Simulation summary

β-cobalt aluminide by GGA-PBEsol → electron-phonon coupling constant λ 0.063, electron MFP at 300 K 64.00 nm